Relaxed structures from a DFT study of Ru on Ta's site at the 1/2⟨111⟩ 71° mixed dislocation in Ta (Im-3m)

They can include metastable forms and reference structures, such as a clean host or a free molecule. Learned potentials proposed many of the starting structures, and made any amorphous part.

The defect in the dipole's cell (RuTa413), relaxed in PBEsol with the first 225 atoms held:
414
Lattice="30.8487 0 -0.4737 1.2608 27.9065 0.4453 0 0 8.5265" pbc="T T T"
Ta 18.21 3.347 -0.18
Ta 26.488 3.178 -0.105
Ta 22.396 5.496 -0.124
Ta 30.56 5.538 -0.113
Ta 26.447 7.771 -0.126
Ta 18.468 7.927 -0.065
Ta 14.782 10.532 0.032
Ta 14.874 15.332 0.028
Ta 7.152 10.682 0.148
Ta 10.999 13.112 0.087
Ta 3.541 8.005 0.234
Ta 10.897 8.396 0.165
Ta 4.018 3.467 0.433
Ta 8.194 5.916 0.442
Ta 8.321 1.388 0.553
Ta 16.731 1.161 0.71
Ta 12.544 3.618 0.685
Ta 20.988 3.244 0.791
Ta 25.112 5.465 0.83
Ta 16.938 5.655 0.817
Ta 29.119 7.811 0.797
Ta 29.246 3.231 0.864
Ta 21.11 7.844 0.857
Ta 17.312 10.373 0.935
Ta 13.34 8.198 1.018
Ta 13.573 13.009 0.996
Ta 13.613 17.757 0.997
Ta 9.647 20.142 1.04
Ta 13.698 22.417 1.038
Ta 9.606 24.735 1.019
Ta 5.402 26.893 0.951
Ta 6.077 8.172 1.098
Ta 9.707 10.812 1.052
Ta 9.69 15.467 1.05
Ta 13.751 26.983 1.077
Ta 2.459 5.63 1.303
Ta 2.677 1.157 1.415
Ta 6.875 3.611 1.431
Ta 11.108 1.388 1.567
Ta 19.551 1.027 1.691
Ta 15.388 3.482 1.689
Ta 11.217 5.923 1.664
Ta 23.741 3.183 1.763
Ta 27.831 5.48 1.782
Ta 19.676 5.563 1.765
Ta 23.771 7.785 1.788
Ta 19.88 10.25 1.843
Ta 15.867 8.04 1.885
Ta 8.526 8.387 1.937
Ta 16.119 12.861 1.906
Ta 16.213 17.662 1.913
Ta 8.203 26.988 1.936
Ta 12.26 10.707 1.957
Ta 8.401 13.1 2.016
Ta 12.291 15.434 1.957
Ta 8.356 17.796 2.011
Ta 12.322 20.127 1.968
Ta 16.417 22.349 1.992
Ta 8.263 22.433 1.974
Ta 12.353 24.729 1.994
Ta 4.626 10.489 2.079
Ta 16.543 26.885 2.065
Ta 0.925 7.888 2.187
Ta 1.184 3.33 2.306
Ta 5.258 5.752 2.266
Ta 5.515 1.293 2.397
Ta 9.711 3.66 2.478
Ta 13.907 1.295 2.568
Ta 26.488 3.178 2.737
Ta 18.21 3.347 2.662
Ta 22.396 5.496 2.718
Ta 30.56 5.538 2.73
Ta 14.147 5.773 2.69
Ta 26.447 7.771 2.716
Ta 18.468 7.927 2.778
Ta 14.782 10.532 2.874
Ta 10.998 13.112 2.929
Ta 14.874 15.332 2.871
Ta 10.988 17.809 2.925
Ta 14.983 20.069 2.899
Ta 10.982 22.448 2.926
Ta 6.848 24.683 2.892
Ta 10.978 27.022 2.926
Ta 10.897 8.396 3.007
Ta 7.152 10.682 2.99
Ta 15.106 24.668 2.965
Ta 3.541 8.005 3.076
Ta 4.018 3.467 3.275
Ta 8.194 5.916 3.284
Ta 8.321 1.388 3.396
Ta 12.544 3.618 3.527
Ta 16.731 1.161 3.552
Ta 20.988 3.244 3.633
Ta 29.119 7.81 3.639
Ta 29.246 3.231 3.706
Ta 25.112 5.465 3.672
Ta 16.938 5.655 3.659
Ta 21.11 7.844 3.699
Ta 17.312 10.373 3.777
Ta 13.573 13.009 3.838
Ta 13.613 17.757 3.839
Ta 5.402 26.893 3.793
Ta 6.078 8.172 3.94
Ta 13.341 8.199 3.86
Ta 9.707 10.812 3.894
Ta 9.69 15.466 3.893
Ta 9.647 20.142 3.882
Ta 13.698 22.417 3.88
Ta 9.606 24.735 3.861
Ta 13.751 26.983 3.919
Ta 2.459 5.63 4.145
Ta 2.677 1.157 4.257
Ta 6.875 3.611 4.273
Ta 11.108 1.388 4.409
Ta 19.551 1.027 4.533
Ta 15.388 3.482 4.531
Ta 11.216 5.923 4.506
Ta 23.74 3.183 4.605
Ta 27.831 5.48 4.624
Ta 19.676 5.563 4.607
Ta 23.771 7.785 4.63
Ta 15.867 8.04 4.727
Ta 19.88 10.25 4.685
Ta 16.119 12.861 4.748
Ta 8.527 8.387 4.779
Ta 12.26 10.707 4.799
Ta 12.291 15.434 4.799
Ta 16.213 17.662 4.755
Ta 12.322 20.127 4.81
Ta 16.417 22.349 4.834
Ta 8.263 22.433 4.816
Ta 12.353 24.729 4.836
Ta 8.203 26.988 4.778
Ta 4.626 10.489 4.921
Ta 8.401 13.1 4.858
Ta 8.356 17.796 4.853
Ta 16.543 26.885 4.907
Ta 0.925 7.888 5.029
Ta 1.184 3.33 5.148
Ta 5.258 5.752 5.108
Ta 5.515 1.293 5.239
Ta 9.711 3.66 5.32
Ta 13.907 1.295 5.41
Ta 18.21 3.347 5.504
Ta 14.147 5.773 5.532
Ta 26.488 3.178 5.58
Ta 22.396 5.496 5.561
Ta 30.56 5.538 5.572
Ta 26.447 7.771 5.558
Ta 18.468 7.927 5.62
Ta 14.782 10.532 5.716
Ta 14.874 15.332 5.713
Ta 14.984 20.069 5.741
Ta 6.848 24.683 5.734
Ta 10.897 8.396 5.849
Ta 7.152 10.682 5.833
Ta 10.999 13.113 5.771
Ta 10.988 17.809 5.767
Ta 10.982 22.448 5.768
Ta 15.106 24.668 5.807
Ta 10.978 27.022 5.768
Ta 3.541 8.005 5.918
Ta 4.018 3.467 6.117
Ta 8.194 5.916 6.127
Ta 8.321 1.388 6.238
Ta 16.731 1.161 6.394
Ta 12.544 3.618 6.369
Ta 20.988 3.244 6.476
Ta 29.246 3.231 6.548
Ta 25.112 5.465 6.514
Ta 16.938 5.655 6.501
Ta 21.11 7.843 6.541
Ta 29.119 7.811 6.482
Ta 17.312 10.373 6.619
Ta 5.402 26.893 6.635
Ta 13.341 8.198 6.702
Ta 9.707 10.812 6.736
Ta 13.573 13.009 6.68
Ta 9.69 15.467 6.735
Ta 13.613 17.757 6.681
Ta 9.647 20.142 6.724
Ta 13.698 22.417 6.722
Ta 9.606 24.735 6.703
Ta 6.077 8.172 6.782
Ta 13.751 26.983 6.761
Ta 2.459 5.63 6.987
Ta 2.677 1.157 7.099
Ta 6.875 3.611 7.115
Ta 11.108 1.388 7.251
Ta 11.217 5.923 7.347
Ta 19.551 1.027 7.376
Ta 23.741 3.183 7.447
Ta 15.388 3.482 7.373
Ta 19.676 5.563 7.45
Ta 27.831 5.48 7.467
Ta 23.771 7.785 7.473
Ta 19.88 10.25 7.527
Ta 15.867 8.04 7.57
Ta 8.527 8.387 7.621
Ta 12.26 10.707 7.641
Ta 16.119 12.861 7.591
Ta 12.291 15.434 7.642
Ta 16.213 17.662 7.598
Ta 8.203 26.988 7.62
Ta 8.401 13.1 7.7
Ta 8.356 17.796 7.695
Ta 12.322 20.127 7.653
Ta 16.417 22.349 7.676
Ta 8.263 22.433 7.659
Ta 12.353 24.729 7.678
Ta 16.543 26.885 7.75
Ta 4.626 10.49 7.763
Ta 0.925 7.888 7.871
Ta 1.184 3.33 7.99
Ta 5.258 5.752 7.95
Ta 5.515 1.293 8.081
Ta 9.712 3.66 8.162
Ta 13.907 1.295 8.252
Ta 14.147 5.772 8.374
Ta 10.988 17.809 8.61
Ta 14.983 20.069 8.584
Ta 10.982 22.448 8.611
Ta 6.848 24.683 8.577
Ta 15.106 24.668 8.65
Ta 10.978 27.022 8.611
Ta 22.347 0.926 -0.164
Ta 30.35 10.197 -0.192
Ta 30.265 14.942 -0.206
Ta 22.48 10.159 -0.083
Ta 26.4 12.454 -0.136
Ta 22.525 14.916 -0.08
Ta 30.687 1.016 -0.036
Ta 18.662 12.716 -0.026
Ta 19.148 22.257 0.101
Ta 3.279 12.802 0.206
Ta 23.54 24.296 0.231
Ta 19.361 26.752 0.204
Ta 27.772 26.507 0.361
Ta 27.854 21.952 0.457
Ta 25.118 0.884 0.828
Ta 25.103 10.107 0.832
Ta 28.999 12.507 0.765
Ta 25.096 14.82 0.821
Ta 28.96 17.195 0.774
Ta 25.214 19.546 0.763
Ta 21.219 12.585 0.886
Ta 17.436 15.2 0.941
Ta 21.324 17.392 0.887
Ta 17.626 19.983 0.982
Ta 5.533 22.376 1.026
Ta 1.212 24.436 0.95
Ta 5.828 12.969 1.111
Ta 5.737 17.72 1.104
Ta 1.686 19.916 1.139
Ta 21.931 22.141 1.069
Ta 17.878 24.567 1.094
Ta 2.086 10.32 1.183
Ta 1.963 15.121 1.175
Ta 22.187 26.62 1.189
Ta 26.385 24.231 1.274
Ta 30.567 26.608 1.362
Ta 30.829 22.144 1.481
Ta 27.734 10.119 1.743
Ta 27.683 14.811 1.737
Ta 31.471 17.436 1.666
Ta 27.89 0.92 1.82
Ta 23.801 12.489 1.798
Ta 23.842 17.228 1.804
Ta 27.582 19.483 1.753
Ta 19.98 15.058 1.851
Ta 20.233 19.873 1.882
Ta 4.056 24.584 1.923
Ta 4.314 20.028 2.039
Ta 0.727 12.635 2.145
Ta 4.514 15.279 2.08
Ta 24.857 21.99 2.087
Ta 20.697 24.433 2.068
Ta 24.991 26.518 2.187
Ta 29.209 24.278 2.324
Ta 30.27 14.941 2.641
Ta 30.001 19.738 2.637
Ta 22.346 0.928 2.678
Ta 30.351 10.194 2.651
Ta 26.399 12.45 2.704
Ta 26.393 17.115 2.699
Ta 30.687 1.018 2.807
Ta 22.48 10.159 2.758
Ta 18.661 12.715 2.816
Ta 22.523 14.916 2.761
Ta 18.784 17.541 2.824
Ta 22.767 19.728 2.759
Ta 2.559 26.754 2.814
Ta 2.787 22.284 2.923
Ta 19.149 22.256 2.942
Ta 3.281 12.8 3.048
Ta 7.091 15.407 2.989
Ta 3.16 17.597 3.042
Ta 6.972 20.103 2.958
Ta 19.362 26.751 3.047
Ta 23.545 24.292 3.074
Ta 27.774 26.511 3.204
Ta 27.881 21.964 3.314
Ta 29 12.505 3.609
Ta 28.948 17.217 3.599
Ta 25.23 19.535 3.615
Ta 25.118 0.885 3.671
Ta 25.104 10.106 3.673
Ta 21.219 12.586 3.729
Ta 25.092 14.811 3.666
Ta 21.321 17.39 3.731
Ta 17.436 15.201 3.783
Ta 17.632 19.983 3.825
Ta 1.218 24.441 3.793
Ta 5.741 17.72 3.947
Ta 21.926 22.144 3.908
Ta 5.535 22.377 3.868
Ta 17.879 24.567 3.936
Ta 2.085 10.319 4.025
Ta 5.829 12.969 3.953
Ta 1.967 15.118 4.019
Ta 1.708 19.913 3.983
Ta 22.191 26.616 4.031
Ta 26.382 24.23 4.114
Ta 30.57 26.607 4.205
Ta 30.829 22.153 4.324
Ta 31.47 17.428 4.511
Ta 27.735 10.119 4.588
Ta 23.801 12.486 4.641
Ta 27.692 14.81 4.577
Ta 23.84 17.234 4.645
Ta 27.607 19.469 4.648
Ta 27.89 0.917 4.663
Ta 19.981 15.058 4.694
Ta 20.244 19.876 4.73
Ta 4.057 24.584 4.766
Ta 4.514 15.278 4.923
Ta 4.318 20.028 4.882
Ta 24.829 21.986 4.932
Ta 20.696 24.437 4.91
Ta 0.729 12.64 4.986
Ta 24.995 26.514 5.03
Ta 29.195 24.268 5.167
Ta 22.346 0.927 5.521
Ta 30.352 10.196 5.492
Ta 26.4 12.453 5.547
Ta 30.26 14.953 5.486
Ta 26.374 17.095 5.543
Ta 30.035 19.746 5.491
Ta 30.687 1.016 5.648
Ta 22.48 10.159 5.601
Ta 22.526 14.921 5.604
Ta 22.801 19.735 5.606
Ta 18.662 12.716 5.658
Ta 18.788 17.542 5.668
Ta 2.562 26.754 5.657
Ta 7.091 15.407 5.831
Ta 6.973 20.104 5.8
Ta 2.786 22.285 5.764
Ta 19.15 22.256 5.784
Ta 3.281 12.799 5.891
Ta 3.156 17.598 5.885
Ta 23.544 24.295 5.914
Ta 19.359 26.753 5.889
Ta 27.772 26.507 6.046
Ta 27.909 21.903 6.201
Ta 28.999 12.509 6.45
Ta 25.118 0.884 6.513
Ta 25.105 10.108 6.516
Ta 25.093 14.812 6.516
Ta 28.926 17.251 6.455
Ta 25.315 19.562 6.496
Ta 21.221 12.588 6.57
Ta 17.435 15.2 6.626
Ta 21.327 17.399 6.571
Ta 1.214 24.439 6.633
Ta 17.625 19.983 6.666
Ta 21.925 22.143 6.747
Ta 5.534 22.377 6.71
Ta 5.829 12.97 6.796
Ta 5.738 17.721 6.789
Ta 1.704 19.91 6.836
Ta 17.88 24.567 6.778
Ta 2.086 10.319 6.867
Ta 1.963 15.116 6.858
Ta 22.187 26.619 6.873
Ta 26.39 24.214 6.955
Ta 30.565 26.605 7.046
Ta 30.828 22.149 7.169
Ta 27.734 10.12 7.428
Ta 27.688 14.821 7.422
Ta 31.459 17.435 7.353
Ru 27.612 19.384 7.45
Ta 27.889 0.917 7.504
Ta 23.801 12.489 7.483
Ta 19.981 15.059 7.535
Ta 23.856 17.239 7.488
Ta 20.23 19.876 7.565
Ta 4.055 24.583 7.607
Ta 4.321 20.029 7.726
Ta 0.727 12.639 7.828
Ta 4.513 15.28 7.765
Ta 24.794 22.018 7.77
Ta 20.695 24.436 7.753
Ta 24.994 26.514 7.869
Ta 29.194 24.263 8.008
Ta 29.942 19.741 8.298
Ta 26.408 17.142 8.379
Ta 22.771 19.727 8.433
Ta 18.787 17.541 8.509
Ta 2.56 26.753 8.499
Ta 6.975 20.103 8.643
Ta 2.789 22.283 8.61
Ta 7.091 15.406 8.673
Ta 3.156 17.604 8.729

The defect in the dipole's cell (RuTa413), relaxed in PBEsol with the first 225 atoms held:
414
Lattice="30.8487 0 -0.4737 1.2608 27.9065 0.4453 0 0 8.5265" pbc="T T T"
Ta 30.353 10.195 -0.191
Ta 22.396 5.496 -0.124
Ta 30.56 5.538 -0.113
Ta 26.447 7.771 -0.126
Ta 18.468 7.927 -0.065
Ta 22.48 10.155 -0.084
Ta 14.782 10.532 0.032
Ta 14.874 15.332 0.028
Ta 7.152 10.682 0.148
Ta 10.999 13.112 0.087
Ta 7.092 15.407 0.147
Ta 3.541 8.005 0.234
Ta 10.897 8.396 0.165
Ta 3.28 12.8 0.208
Ta 4.018 3.467 0.433
Ta 8.194 5.916 0.442
Ta 8.321 1.388 0.553
Ta 12.544 3.618 0.685
Ta 25.112 5.465 0.83
Ta 16.938 5.655 0.817
Ta 29.119 7.811 0.797
Ta 25.105 10.104 0.831
Ta 21.11 7.844 0.857
Ta 17.312 10.373 0.935
Ta 13.34 8.198 1.018
Ta 13.573 13.009 0.996
Ta 13.613 17.757 0.997
Ta 9.647 20.142 1.04
Ta 5.534 22.376 1.026
Ta 9.606 24.735 1.019
Ta 5.402 26.893 0.951
Ta 6.077 8.172 1.098
Ta 9.707 10.812 1.052
Ta 5.829 12.969 1.112
Ta 9.69 15.467 1.05
Ta 5.74 17.719 1.105
Ta 13.751 26.983 1.077
Ta 2.086 10.318 1.183
Ta 2.459 5.63 1.303
Ta 2.677 1.157 1.415
Ta 6.875 3.611 1.431
Ta 11.108 1.388 1.567
Ta 15.388 3.482 1.689
Ta 11.217 5.923 1.664
Ta 27.736 10.117 1.745
Ta 27.831 5.48 1.782
Ta 19.676 5.563 1.765
Ta 23.771 7.785 1.788
Ta 19.88 10.25 1.843
Ta 15.867 8.04 1.885
Ta 8.526 8.387 1.937
Ta 16.119 12.861 1.906
Ta 8.203 26.988 1.936
Ta 12.26 10.707 1.957
Ta 8.401 13.1 2.016
Ta 12.291 15.434 1.957
Ta 8.356 17.796 2.011
Ta 12.322 20.127 1.968
Ta 8.263 22.433 1.974
Ta 12.353 24.729 1.994
Ta 4.626 10.489 2.079
Ta 0.728 12.636 2.148
Ta 4.515 15.278 2.082
Ta 0.925 7.888 2.187
Ta 1.184 3.33 2.306
Ta 5.258 5.752 2.266
Ta 5.515 1.293 2.397
Ta 9.711 3.66 2.478
Ta 13.907 1.295 2.568
Ta 22.396 5.496 2.718
Ta 30.56 5.538 2.73
Ta 14.147 5.773 2.69
Ta 26.447 7.771 2.716
Ta 30.353 10.195 2.651
Ta 18.468 7.927 2.778
Ta 22.48 10.155 2.758
Ta 14.782 10.532 2.874
Ta 10.998 13.112 2.929
Ta 14.874 15.332 2.871
Ta 10.988 17.809 2.925
Ta 10.982 22.448 2.926
Ta 6.848 24.683 2.892
Ta 10.978 27.022 2.926
Ta 10.897 8.396 3.007
Ta 7.152 10.682 2.99
Ta 7.092 15.407 2.989
Ta 6.974 20.103 2.959
Ta 3.541 8.005 3.076
Ta 3.28 12.8 3.051
Ta 4.018 3.467 3.275
Ta 8.194 5.916 3.284
Ta 8.321 1.388 3.396
Ta 12.544 3.618 3.527
Ta 29.119 7.81 3.639
Ta 25.112 5.465 3.672
Ta 16.938 5.655 3.659
Ta 21.11 7.844 3.699
Ta 25.105 10.104 3.673
Ta 17.312 10.373 3.777
Ta 13.573 13.009 3.838
Ta 13.613 17.757 3.839
Ta 5.402 26.893 3.793
Ta 6.078 8.172 3.94
Ta 13.341 8.199 3.86
Ta 9.707 10.812 3.894
Ta 9.69 15.466 3.893
Ta 5.74 17.719 3.947
Ta 9.647 20.142 3.882
Ta 5.534 22.376 3.869
Ta 9.606 24.735 3.861
Ta 13.751 26.983 3.919
Ta 2.086 10.318 4.026
Ta 5.829 12.969 3.954
Ta 2.459 5.63 4.145
Ta 2.677 1.157 4.257
Ta 6.875 3.611 4.273
Ta 11.108 1.388 4.409
Ta 15.388 3.482 4.531
Ta 11.216 5.923 4.506
Ta 27.831 5.48 4.624
Ta 19.676 5.563 4.607
Ta 23.771 7.785 4.63
Ta 27.736 10.117 4.587
Ta 15.867 8.04 4.727
Ta 19.88 10.25 4.685
Ta 16.119 12.861 4.748
Ta 8.527 8.387 4.779
Ta 12.26 10.707 4.799
Ta 12.291 15.434 4.799
Ta 12.322 20.127 4.81
Ta 8.263 22.433 4.816
Ta 12.353 24.729 4.836
Ta 8.203 26.988 4.778
Ta 4.626 10.489 4.921
Ta 8.401 13.1 4.858
Ta 4.515 15.278 4.924
Ta 8.356 17.796 4.853
Ta 0.925 7.888 5.029
Ta 0.728 12.636 4.99
Ta 1.184 3.33 5.148
Ta 5.258 5.752 5.108
Ta 5.515 1.293 5.239
Ta 9.711 3.66 5.32
Ta 13.907 1.295 5.41
Ta 14.147 5.773 5.532
Ta 30.353 10.195 5.493
Ta 22.396 5.496 5.561
Ta 30.56 5.538 5.572
Ta 26.447 7.771 5.558
Ta 18.468 7.927 5.62
Ta 22.48 10.155 5.601
Ta 14.782 10.532 5.716
Ta 14.874 15.332 5.713
Ta 6.848 24.683 5.734
Ta 10.897 8.396 5.849
Ta 7.152 10.682 5.833
Ta 10.999 13.113 5.771
Ta 7.092 15.407 5.831
Ta 10.988 17.809 5.767
Ta 6.974 20.103 5.801
Ta 10.982 22.448 5.768
Ta 10.978 27.022 5.768
Ta 3.541 8.005 5.918
Ta 3.28 12.8 5.893
Ta 4.018 3.467 6.117
Ta 8.194 5.916 6.127
Ta 8.321 1.388 6.238
Ta 12.544 3.618 6.369
Ta 25.112 5.465 6.514
Ta 16.938 5.655 6.501
Ta 21.11 7.843 6.541
Ta 29.119 7.811 6.482
Ta 25.105 10.104 6.515
Ta 17.312 10.373 6.619
Ta 5.402 26.893 6.635
Ta 13.341 8.198 6.702
Ta 9.707 10.812 6.736
Ta 13.573 13.009 6.68
Ta 9.69 15.467 6.735
Ta 13.613 17.757 6.681
Ta 9.647 20.142 6.724
Ta 5.534 22.376 6.711
Ta 9.606 24.735 6.703
Ta 6.077 8.172 6.782
Ta 5.829 12.969 6.796
Ta 5.74 17.719 6.789
Ta 13.751 26.983 6.761
Ta 2.086 10.318 6.868
Ta 2.459 5.63 6.987
Ta 2.677 1.157 7.099
Ta 6.875 3.611 7.115
Ta 11.108 1.388 7.251
Ta 11.217 5.923 7.347
Ta 15.388 3.482 7.373
Ta 19.676 5.563 7.45
Ta 27.736 10.117 7.43
Ta 27.831 5.48 7.467
Ta 23.771 7.785 7.473
Ta 19.88 10.25 7.527
Ta 15.867 8.04 7.57
Ta 8.527 8.387 7.621
Ta 12.26 10.707 7.641
Ta 16.119 12.861 7.591
Ta 12.291 15.434 7.642
Ta 8.203 26.988 7.62
Ta 8.401 13.1 7.7
Ta 8.356 17.796 7.695
Ta 12.322 20.127 7.653
Ta 8.263 22.433 7.659
Ta 12.353 24.729 7.678
Ta 4.626 10.49 7.763
Ta 0.728 12.636 7.832
Ta 4.515 15.278 7.767
Ta 0.925 7.888 7.871
Ta 1.184 3.33 7.99
Ta 5.258 5.752 7.95
Ta 5.515 1.293 8.081
Ta 9.712 3.66 8.162
Ta 13.907 1.295 8.252
Ta 14.147 5.772 8.374
Ta 10.988 17.809 8.61
Ta 6.974 20.103 8.643
Ta 10.982 22.448 8.611
Ta 6.848 24.683 8.577
Ta 10.978 27.022 8.611
Ta 22.341 0.928 -0.17
Ta 18.209 3.348 -0.181
Ta 30.261 14.935 -0.194
Ta 26.488 3.172 -0.107
Ta 26.398 12.453 -0.132
Ta 22.529 14.925 -0.08
Ta 26.387 17.129 -0.114
Ta 30.686 1.013 -0.038
Ta 18.663 12.715 -0.026
Ta 19.15 22.253 0.094
Ta 23.537 24.264 0.183
Ta 19.354 26.754 0.194
Ta 27.759 26.506 0.35
Ta 27.827 21.978 0.428
Ta 16.729 1.162 0.707
Ta 25.114 0.881 0.824
Ta 20.988 3.245 0.788
Ta 28.997 12.504 0.771
Ta 25.093 14.822 0.836
Ta 28.948 17.213 0.771
Ta 25.232 19.583 0.772
Ta 29.245 3.226 0.864
Ta 21.222 12.586 0.886
Ta 17.438 15.2 0.94
Ta 21.326 17.394 0.888
Ta 17.632 19.982 0.98
Ta 13.697 22.414 1.038
Ta 1.21 24.437 0.952
Ta 21.916 22.148 1.073
Ta 17.88 24.564 1.088
Ta 1.965 15.111 1.18
Ta 1.712 19.905 1.158
Ta 22.182 26.614 1.17
Ta 26.374 24.253 1.273
Ta 30.563 26.607 1.358
Ta 30.811 22.151 1.483
Ta 19.551 1.029 1.686
Ta 27.684 14.816 1.749
Ta 31.476 17.416 1.681
Ta 27.89 0.92 1.821
Ta 23.742 3.181 1.76
Ta 23.802 12.488 1.801
Ta 23.849 17.245 1.803
Ta 27.595 19.512 1.808
Ta 19.984 15.058 1.852
Ta 16.218 17.66 1.913
Ta 20.242 19.877 1.879
Ta 4.054 24.582 1.923
Ta 4.322 20.028 2.047
Ta 24.825 22.028 2.049
Ta 16.416 22.345 1.991
Ta 20.69 24.439 2.054
Ta 16.539 26.885 2.061
Ta 24.976 26.523 2.17
Ta 29.196 24.289 2.318
Ta 30.262 14.936 2.648
Ta 22.345 0.935 2.67
Ta 26.489 3.176 2.736
Ta 18.21 3.349 2.66
Ta 26.399 12.452 2.711
Ta 26.389 17.124 2.732
Ta 22.787 19.737 2.741
Ta 30.035 19.726 2.671
Ta 30.689 1.015 2.806
Ta 18.663 12.716 2.816
Ta 22.529 14.919 2.762
Ta 18.79 17.54 2.82
Ta 2.56 26.752 2.813
Ta 14.985 20.065 2.9
Ta 2.777 22.284 2.926
Ta 19.152 22.256 2.942
Ta 3.162 17.593 3.049
Ta 23.53 24.296 3.041
Ta 15.104 24.666 2.964
Ta 19.352 26.757 3.035
Ta 27.766 26.52 3.199
Ta 27.818 21.991 3.273
Ta 16.727 1.165 3.549
Ta 20.989 3.247 3.632
Ta 28.996 12.505 3.613
Ta 28.946 17.214 3.612
Ta 25.229 19.588 3.631
Ta 25.116 0.888 3.668
Ta 29.245 3.226 3.707
Ta 21.222 12.584 3.728
Ta 25.094 14.821 3.682
Ta 21.328 17.392 3.73
Ta 17.437 15.2 3.782
Ta 17.632 19.98 3.822
Ta 1.21 24.437 3.791
Ta 21.942 22.141 3.907
Ta 13.698 22.414 3.88
Ta 17.879 24.565 3.932
Ta 1.964 15.111 4.022
Ta 1.71 19.907 4.002
Ta 22.175 26.632 4.012
Ta 26.352 24.24 4.11
Ta 30.564 26.608 4.204
Ta 30.806 22.151 4.32
Ta 19.546 1.033 4.525
Ta 31.475 17.415 4.523
Ta 23.743 3.182 4.603
Ta 23.802 12.489 4.644
Ta 27.684 14.818 4.592
Ta 23.851 17.238 4.645
Ta 27.885 0.915 4.659
Ta 19.983 15.053 4.692
Ta 27.598 19.511 4.656
Ta 20.237 19.876 4.72
Ta 16.219 17.66 4.756
Ta 16.418 22.344 4.832
Ta 4.054 24.582 4.765
Ta 4.321 20.028 4.888
Ta 20.686 24.437 4.893
Ta 16.54 26.885 4.905
Ta 24.785 22.056 4.963
Ta 24.985 26.522 5.019
Ta 29.187 24.284 5.161
Ta 22.345 0.927 5.513
Ta 18.21 3.348 5.503
Ta 30.261 14.933 5.489
Ta 30.034 19.729 5.515
Ta 30.685 1.013 5.647
Ta 26.489 3.175 5.579
Ta 26.398 12.452 5.553
Ta 22.528 14.923 5.606
Ta 26.381 17.144 5.575
Ta 22.766 19.704 5.584
Ta 18.664 12.716 5.658
Ta 18.792 17.54 5.663
Ta 14.986 20.065 5.741
Ta 2.559 26.751 5.657
Ta 2.778 22.285 5.767
Ta 19.16 22.255 5.784
Ta 15.104 24.665 5.806
Ta 3.162 17.593 5.89
Ta 23.491 24.34 5.869
Ta 19.354 26.755 5.879
Ta 27.752 26.5 6.045
Ta 27.877 21.976 6.121
Ta 16.728 1.163 6.392
Ta 25.117 0.882 6.508
Ta 20.99 3.243 6.473
Ta 29.245 3.226 6.549
Ta 28.996 12.505 6.454
Ta 25.094 14.823 6.522
Ta 28.948 17.208 6.45
Ta 25.215 19.652 6.509
Ta 21.224 12.586 6.57
Ta 17.438 15.201 6.624
Ta 21.327 17.388 6.578
Ta 1.207 24.436 6.636
Ta 17.632 19.982 6.664
Ta 21.974 22.138 6.745
Ta 13.697 22.414 6.722
Ta 1.714 19.906 6.843
Ta 17.878 24.563 6.772
Ta 1.964 15.111 6.865
Ta 22.175 26.621 6.864
Ta 26.293 24.165 6.964
Ta 30.561 26.603 7.043
Ta 30.811 22.149 7.167
Ta 19.548 1.029 7.37
Ta 23.742 3.179 7.444
Ta 27.683 14.818 7.432
Ta 31.476 17.417 7.366
Ta 27.885 0.911 7.501
Ta 23.802 12.489 7.486
Ta 19.984 15.056 7.535
Ta 23.852 17.258 7.49
Ta 27.616 19.479 7.479
Ta 16.219 17.66 7.598
Ta 20.244 19.877 7.562
Ta 4.053 24.581 7.607
Ta 4.321 20.027 7.73
Ta 16.417 22.344 7.675
Ta 20.694 24.425 7.736
Ta 16.538 26.885 7.746
Ru 24.74 22.108 7.777
Ta 24.979 26.51 7.857
Ta 29.186 24.277 8.004
Ta 22.777 19.745 8.441
Ta 30.032 19.73 8.361
Ta 18.791 17.542 8.505
Ta 2.56 26.752 8.498
Ta 14.987 20.065 8.584
Ta 2.778 22.284 8.609
Ta 15.106 24.666 8.648
Ta 3.163 17.592 8.733
